RPBE predicts that a periodically ordered alloy containing 1 Sn_Si per 8 Si lattice sites in silicon (Fd-3m) (cell formula Si7Sn, SG P-43m, charge 0, tensile axis [111], other σ_ij = 0) has a true tensile stress (at 1% tensile strain) of 1.48 GPa, a true tensile stress (at 2.5% tensile strain) of 3.63 GPa, a true tensile stress (at 5% tensile strain) of 6.94 GPa, a true tensile stress (at 7.5% tensile strain) of 9.86 GPa, a true tensile stress (at 10% tensile strain) of 12.3 GPa and a true tensile stress (at 12.5% tensile strain) of 14.0 GPa.
optB88-vdW//rev-vdW-DF2 gives HF adsorbed on Si-terminated IrSi(011) (axes b < a < c) (remark: the same calculation in rev-vdW-DF2 missed its lab check) an adsorption energy (negative if bound) of -0.33 eV.
r²SCAN+rVV10 predicts that the reaction EtI → C2H4* + I* + H* (in which further bonds part too; EtI = iodoethane) on clean Ru(0001) (surface cell area 1.01 nm²) (remark: a structure isn't fully relaxed; its electronic state is in doubt) has a C-H distance at the transition state (a bond that the reaction breaks) of 1.17 Å, a lower bound on the transition state's imaginary frequency of 108 cm-1 and a zero-point correction to the transition-state energy (relative to the separated reactants) of -0.13 eV.
rev-vdW-DF2 gives CH3CHC(O)CHCHCHCH_ads on iridium (111) a shortest bond from adsorbate C to surface Ir of 2.01 Å, a shortest bond from adsorbate O to surface Ir of 2.09 Å, a longest C-C bond length within the adsorbate of 1.51 Å and a C-O bond length within the adsorbate of 1.31 Å.
r²SCAN+rVV10 predicts that AlN(10-10) with one NH2 on each top Al and one H on each top N, with adsorbed SiH4 (adsorbed without dissociation, 1.08/nm²) has a deformation energy of the surface of 0.02 eV, a deformation energy of the adsorbate of 0.00 eV, an interaction energy of the deformed adsorbate and surface of -0.28 eV, a nonlocal dispersion term of the adsorption energy of -0.16 eV, a zero-point energy change on adsorption of 0.05 eV and a highest harmonic wavenumber of the adsorbate of 2237 cm-1.
B3LYP-D4/C-PCM gives the second intermediate in the aqueous cleavage of the Ge-O bond of Ge(OH)3-OGe(OH)3 (a cluster model of GeO2) by water (3 further explicit waters, in pure water, associative path; at this point: adduct) a Ge-O distance (bond to the leaving group) of 1.903 Å.
r²SCAN + T-matrix and Boltzmann transport gives interstitial nitrogen (N_i) in cubic boron arsenide (+1 charge state, excluding phonon scattering by free carriers) (remark: this method missed its lab check on dopants that give free carriers; rough, as an atom is too loosely held to be harmonic) a lattice thermal conductivity at 300 K (1e17 defects/cm³) of 1420 W/(m K), a lattice thermal conductivity at 300 K (1e18 defects/cm³) of 1200 W/(m K), a lattice thermal conductivity at 300 K (1e19 defects/cm³) of 532 W/(m K), a lattice thermal conductivity at 300 K (1e20 defects/cm³) of 138 W/(m K) and a lattice thermal conductivity at 300 K (1e21 defects/cm³) of 46.1 W/(m K).
r2SCAN gives gold diffusing interstitially in β-silicon nitride (path: the lowest for long-range travel along one line, charge +1) (remark: not checked against measurements) a migration barrier of 0.22 eV, a migration volume (positive if pressure raises the barrier) of 0.1 Å³, a slope of the migration barrier with tensile biaxial strain in the (001) plane of -17 meV/% and a slope of the migration barrier with tensile strain under uniaxial stress along [100] of -5 meV/%.
rev-vdW-DF2//r²SCAN+rVV10 predicts that ZnMe2 adsorbed on bare anatase TiO2(101) (adsorbed without dissociation, 0.86/nm²) (remark: not checked against measurements) has an adsorption energy (negative if bound) of -0.53 eV.
a collision-limit estimate on r²SCAN-D4//PBE0-D3(BJ) with Lindemann falloff gives the gas-phase reaction CH3C(O)CHCO → OCCHCO + CH3 (remark: not checked against measurements) a log10 of an upper bound on the rate constant in s⁻¹ (300 °C, in 100 Pa of N2) of -10.1.
dielectric-dependent range-separated hybrid r²SCAN gives K adsorbed on free-standing single-layer h-BN (remark: the conduction band edge is a weakly bound state; such values missed their lab check) a transition level below conduction band (+1/0) of 3.17 eV.
ωB97M-V//ωB97X-D3(BJ) gives the gas-phase dissociation Ga(vinyl)2⁻ → Ga(vinyl) + C2H3⁻ (remark: not checked against measurements) a dissociation energy at 0 K of 2.32 eV.
r²SCAN+rVV10 gives perovskite SrTiO3 with 1 Sc for Ti and 1 interstitial H in 4 formula units (lowest arrangement found, stress-free, space group P1) (remark: not checked against measurements) a largest displacement of O from its ideal site of 0.61 Å, a mean bond length of H of 0.989 Å, a shortest bond of H of 0.989 Å and an effective coordination number of H of 1.
ωB97M-V//ωB97X-D3(BJ) gives the gas-phase dissociation Hf(tBu)Cl3⁺ → Hf(tBu)Cl2⁺ (rearranged) + Cl (remark: not checked against measurements) a dissociation energy at 0 K of 3.71 eV.
r²SCAN + Boltzmann transport predicts that Heusler Rh2CuSn (remark: this method missed its lab check) has an electron mean free path at 295 K, as ρλ over the phonon-limited resistivity of 29.1 nm and a current-weighted electron mean free path at 295 K of 34.7 nm.
r²SCAN+rVV10 gives layered hexagonal (held flat) Al0.67Sc0.33N with In on 8.33% of the cation sites (stress-free, one quasi-random Al28Sc16In4N48 cell) (remark: not checked against measurements) a lattice constant a of 3.467 Å and a lattice constant c of 4.345 Å.
rev-vdW-DF2 gives PO* → O* + P* on Si-terminated TiSi2(111) in the C54 structure (remark: this method missed its lab check) an activation barrier from the adsorbed reactant of 0.16 eV.
LC-ωPBE-D3(BJ)/SMD//B3LYP-D4 predicts that the aqueous etch step in which H2O, aided by the H2PO4⁻ ion, breaks the Si-O bond of the SiO2 model cluster Si(OH)2F-OSiH3 (associative pathway, 3 additional explicit waters, etchant concentration 1 mol/L) (remark: this method missed its lab check) has a Gibbs energy barrier at 25 °C (largest rise from the reactants or any minimum reached first) of 53.3 kJ/mol and a log10 of the Eyring rate per bond in s⁻¹ (25 °C, 1 mol/L of etchant) of 3.5.
r²SCAN+rVV10 predicts that Ga-doped wurtzite Al0.75Sc0.25N with Ga on 8.33% of cation sites ((0001) film, -1% biaxial strain, one Al32Sc12Ga4N48 SQS) has a mean Born effective charge of Al (perpendicular to c) of 2.61 e, a mean Born effective charge of Al (along c) of 2.72 e, a mean Born effective charge of Ga (perpendicular to c) of 2.63 e, a mean Born effective charge of Ga (along c) of 2.74 e, a mean Born effective charge of Sc (perpendicular to c) of 3.01 e and a mean Born effective charge of Sc (along c) of 3.21 e.
optB88-vdW//rev-vdW-DF2 gives CHCHCCHCH_ads on nickel (111) (remark: the same calculation in rev-vdW-DF2 missed its lab check) a formation energy (against CH4(g) and H2(g)) of 5.16 eV.
r²SCAN+rVV10 gives an isolated slab with 6 metal-atom layers built from bulk antipolar Pbca Hf0.5Zr0.5O2 in the (100) orientation (indexing basis (a, b, c) = (10.0, 5.2, 5.1) Å, interleaved Hf and Zr planes, ε_∥ = +3% (biaxial), both faces bare) (remark: not checked against measurements) a mean bond length in cation layer 1 (counted from the surface, mean of both faces) of 2.081 Å, a mean bond length in cation layer 2 (counted from the surface, mean of both faces) of 2.161 Å and a mean bond length in cation layer 3 (counted from the surface, mean of both faces) of 2.166 Å.
LC-ωPBE-D3(BJ)/SMD//B3LYP-D4 with no outer waters and a literature proton hydration energy predicts that the aqueous equilibrium [WO4]²⁻ + Cl⁻ + H2O + H⁺ ⇌ [WO2Cl(OH)3]²⁻ (remark: not checked against measurements, and ωB97M-V/SMD's mean absolute error on binding constants is 8.1 log units) has a log10 of the equilibrium constant at 25 °C of 5.6.
rev-vdW-DF2 predicts that the surface reaction AlH(CH3)Cl_ads → AlH(CH3)_ads + Cl_ads on NiAl(110), Al/Ni termination (remark: this method missed its lab check) has an activation barrier from the adsorbed reactant of 0.56 eV and an energy of the transition state relative to the gas-phase reactant of -1.38 eV.
B2GP-PLYP-D3(BJ)//ωB97X-D3(BJ) gives the gas-phase dissociative electron attachment e⁻ + GeMe3I → GeMe3⁻ + I (remark: not checked against measurements) a thermochemical threshold energy at 0 K of 2.06 eV.
ωB97M-V//ωB97X-D3(BJ) predicts that gaseous SiHMe2Cl (name: chlorodimethylsilane) has a change in the cation's energy on relaxing from the neutral's geometry of -0.66 eV.
DD-PBE0 on HSE06 geometries predicts that nickel incorporated on the gallium sublattice (NiGa) in monoclinic gallium(III) oxide (charge 0, spin 1/2, on the Ga site with 6 O at a mean 2.00 Å, about C1 symmetry, nucleus: O with 3 Ga at 1.88 to 2.13 Å and 1 Ni at 1.89 Å, 1.89 Å from the atom with the most spin) has an isotropic ¹⁷O hyperfine coupling a of -5.61 MHz, an axial ¹⁷O hyperfine coupling b (A∥ = a + 2b) of 3.89 MHz and a net spin on the atom (in its Voronoi cell) of -0.033 electrons.
vdW-DF2 gives benzaldehyde adsorbed on bare θ-TaN(0001), ending in Ta (coverage 1.12 per nm², intact) (remark: the same calculation in r2SCAN+rVV10 missed its lab check; the surface is metastable, as it has a lower form) an adsorption energy (negative if bound) of -3.12 eV.
HISS predicts that H2 as a molecular interstitial in a low-density model of amorphous InGaZnO4 at 4.75 g/cm³ (averaged over sites neighbouring voids) (remark: a learned potential made the glass; not checked against measurements) has a lowest single-hop barrier (charge 0, from H2 to one H on metal and a hydroxyl) of 0.43 eV.
PBEsol predicts that Hf0.5Zr0.5O2 + 3.12 at.% Co (cation basis), orthorhombic Pbca, antipolar, with 1.56% of O sites empty to balance the dopant charge (fully relaxed, single Zr16Hf15CoO63 SQS) (remark: not checked against measurements) has an energy relative to the polar Pca21 phase of -10.9 meV per formula unit.
r2SCAN gives an O atom (bonded to 4 In; 2.95 Å from the defect) at an O vacancy (charge +2; the missing O was bonded to 2 In and 1 Ga; nearest metals In at 2.5 Å, In at 2.6 Å, Ga at 2.9 Å, Ga at 3.1 Å and In at 3.5 Å) in amorphous In-Ga mixed oxide with a molar In-to-Ga ratio of 3:1 (remark: not checked against measurements; a learned potential made the glass; without the cell's charged background, about 0.2 eV higher per unit of positive charge; with the core hole its sign may differ) an initial-state O 1s binding-energy shift (relative to its element's mean in the defect-free film) of 0.69 eV and an initial-state O 1s binding-energy shift (relative to the same atom without the defect) of 0.17 eV.
r²SCAN+rVV10 predicts that polar orthorhombic (Pca21) ZrO2 with La on 6.25% of the cation sites and compensating vacancies on 1.56% of the O sites (fully relaxed, one Zr30La2O63 special quasirandom structure (SQS), single-domain, x_1 along the long axis and x_3 along P, with P referenced to fluorite) (remark: not checked against measurements) has an elastic constant C44 of 82 GPa, an elastic constant C55 of 77 GPa and an elastic constant C66 of 107 GPa.
r²SCAN+rVV10 predicts that monoclinic (P21/c) HfO2 with Al on 6.25% and Ti on 3.12% of cation sites and compensating vacancies on 1.56% of O sites (fully relaxed, single Hf29Al2TiO63 SQS) has an effective coordination number of Al of 5.2, a mean bond length of Al of 1.923 Å, an effective coordination number of Hf of 6.5, a mean bond length of Hf of 2.116 Å, an effective coordination number of Ti of 5.1 and a mean bond length of Ti of 1.962 Å.